| Compound | Symmetry | Method | Result |
|---|---|---|---|
| SrGe₃Se₄ | #6 | r2SCAN+rVV10 | nearest neighbours (Ge–Se) 2.45 Å; nearest neighbours (Sr–Se) 3.06 Å |
| CsRbNpF₆ | #163 | r²SCAN | nearest neighbours (Np–F) 2.17 Å; nearest neighbours (Rb–F) 2.82 Å; nearest neighbours (Cs–F) 3.02 Å |
| ThCuSi | #187 | r²SCAN | nearest neighbours (Cu–Si) 2.37 Å; nearest neighbours (Th–Cu) 3.15 Å |
| AcPu2N4 | Fd-3m | r²SCAN | nearest neighbours (Pu–N) 2.31 Å; nearest neighbours (Ac–N) 2.51 Å |
| BaTi4N6 | Cmcm | r²SCAN | nearest neighbours (Ti–N) 1.88 Å; nearest neighbours (Ba–N) 2.64 Å |
| Zr₃Ni₆Ge₅ | #59 | r²SCAN | nearest neighbours (Ni–Ge) 2.32 Å; nearest neighbours (Zr–Ge) 2.83 Å; nearest neighbours (Zr–Ni) 2.83 Å |
| FeV2(PO4)3 | P-1 | r2SCAN+U | nearest neighbours (P–O) 1.50 Å; nearest neighbours (V–O) 1.84 Å; nearest neighbours (Fe–O) 2.12 Å |
| Rb3NbF8 | P63mc | r²SCAN | nearest neighbours (Nb–F) 1.95 Å; nearest neighbours (Rb–F) 2.79 Å |
| Sr₄V₂O₄(Se₂O₅)(SeO₃)₄ | #43 | r²SCAN | nearest neighbours (V–O) 1.63 Å; nearest neighbours (Se–O) 1.67 Å; nearest neighbours (Sr–O) 2.48 Å |
| BiGa₂AlS₆ | #15 | r²SCAN | nearest neighbours (Ga–S) 2.22 Å; nearest neighbours (Al–S) 2.24 Å; nearest neighbours (Bi–S) 2.79 Å |
| K₂NiNp₃O₁₂ | #12 | r²SCAN | nearest neighbours (Np–O) 1.87 Å; nearest neighbours (Ni–O) 1.99 Å; nearest neighbours (K–O) 2.81 Å |
| C14H17BrCl2N2S | P-1 | r2SCAN+rVV10 | nearest neighbours (H–Br) 2.31 Å |
| Mg₄In₁₅Ga | #123 | r²SCAN | nearest neighbours (In–Ga) 3.24 Å; nearest neighbours (In–In) 3.24 Å; nearest neighbours (Mg–In) 3.24 Å |
| Sr2Au3GaGe4 | P-4m2 | r²SCAN | nearest neighbours (Au–Ge) 2.54 Å; nearest neighbours (Ga–Ge) 2.66 Å; nearest neighbours (Sr–Ge) 3.38 Å |
| Mn₇CrO₁₆ | #10 | r2SCAN+U | nearest neighbours (Mn–O) 1.90 Å; nearest neighbours (Cr–O) 1.92 Å |
| Zn₂Al₂S₅ | #4 | r²SCAN | nearest neighbours (Al–S) 2.23 Å; nearest neighbours (Zn–S) 2.28 Å |
| Ba₂PtUS₆ | #87 | r2SCAN+rVV10 | nearest neighbours (Pt–S) 2.32 Å; nearest neighbours (U–S) 2.53 Å; nearest neighbours (Ba–S) 3.30 Å |
| Hf2ZrIrN | Cmcm | r²SCAN | nearest neighbours (Hf–N) 2.27 Å; nearest neighbours (Zr–N) 2.30 Å; nearest neighbours (Hf–Ir) 2.73 Å |
| CaGaB₃O₇ | #67 | r²SCAN | nearest neighbours (B–O) 1.40 Å; nearest neighbours (Ga–O) 1.89 Å; nearest neighbours (Ca–O) 2.48 Å |
| CrNb₂Te₄ | #12 | r²SCAN | nearest neighbours (Nb–Te) 2.75 Å; nearest neighbours (Cr–Te) 2.77 Å |
| CsNiCoCl6 | P312 | r2SCAN+U+rVV10 | nearest neighbours (Co–Cl) 2.28 Å; nearest neighbours (Ni–Cl) 2.39 Å; nearest neighbours (Cs–Cl) 3.40 Å |
| K2NaVS4 | Pmn21 | r2SCAN+rVV10 | nearest neighbours (V–S) 2.14 Å; nearest neighbours (Na–S) 2.70 Å; nearest neighbours (K–S) 3.14 Å |
| Hg2MoO3(SeO3) | Pbcm | r²SCAN | nearest neighbours (Se–O) 1.70 Å; nearest neighbours (Mo–O) 1.72 Å; nearest neighbours (Hg–O) 2.19 Å |
| Na₄Ni₅O₁₀ | #2 | r2SCAN+U | nearest neighbours (Ni–O) 1.87 Å; nearest neighbours (Na–O) 2.28 Å |
| Ca3Cu6(PO4)8 | P1 | r²SCAN | nearest neighbours (P–O) 1.48 Å; nearest neighbours (Cu–O) 1.79 Å; nearest neighbours (Ca–O) 2.22 Å |
| Sc3RhAg | Cmcm | r²SCAN | nearest neighbours (Sc–Ag) 2.85 Å; nearest neighbours (Sc–Rh) 2.85 Å |
| Al₂(Se₂O₅)(SeO₃)₂ | #7 | r²SCAN | nearest neighbours (Se–O) 1.66 Å; nearest neighbours (Al–O) 1.84 Å |
| Ra₂SnO₄ | #139 | r²SCAN | nearest neighbours (Sn–O) 2.06 Å; nearest neighbours (Ra–O) 2.80 Å |
| SrGa₂Se₄ | #97 | r2SCAN+rVV10 | nearest neighbours (Ga–Se) 2.42 Å; nearest neighbours (Sr–Se) 3.26 Å |
| L12 VRh₃ | - | r²SCAN | nearest neighbours (V–Rh) 2.67 Å |
| Ca2Ni2Ge | Fdd2 | r²SCAN | nearest neighbours (Ni–Ge) 2.35 Å; nearest neighbours (Ca–Ni) 2.87 Å |
| SrCu₂Al | #194 | r²SCAN | nearest neighbours (Cu–Al) 2.48 Å; nearest neighbours (Sr–Cu) 3.02 Å |